First-principles data

formula	space group	system	theory	frequency below which heat is carried in 100 nm grains (50%) [cm-1]	frequency below which heat is carried in 100 nm grains (90%) [cm-1]
BN	P-6m2	at 300 K	r²SCAN+rVV10	375	756
In₃AsSe₃	No. 8	absolute temperature 300 K	r²SCAN+rVV10	45	78
BaFe2(SeO3)4	P2/c	at 600 K	r²SCAN+U	53	287
SrUP2S8	P42/mbc	at 300 K	r²SCAN+rVV10	33	85
Rb2NaRhCl6	P-3m1	at 300 K	r²SCAN+rVV10	35	134
ThSiO4	I41/amd	at 600 K	r²SCAN	73	335
Nd₃NiGaS₇	No. 173	absolute temperature 600 K	r²SCAN	39	101
Sn₃O₄	No. 55	absolute temperature 300 K	r²SCAN	68	232
BaZrTeO₆	No. 163	absolute temperature 600 K	r²SCAN	62	262
SrTiSi₂O₇	No. 63	absolute temperature 600 K	r²SCAN	139	518
SmMn(SeO₃)₂Cl	No. 2	absolute temperature 300 K	r²SCAN+U	45	143
La2B4O9	P-1	at 600 K	r²SCAN	73	351
Y₃AuO₆	No. 2	absolute temperature 300 K	r²SCAN	88	261
Cu4SnP10	R3m	at 300 K	r²SCAN	127	178
SiTe₂	No. 122	absolute temperature 600 K	r²SCAN+rVV10	39	116
Rb₂AgSb	No. 63	absolute temperature 300 K	r²SCAN+rVV10	28	82